Calculated properties

Compound; Symmetry; Theory; Volume per atom [Å³ per atom]
orthorhombic ZnZr2N; Cmcm, #63; DFT-PBEsol; 15.2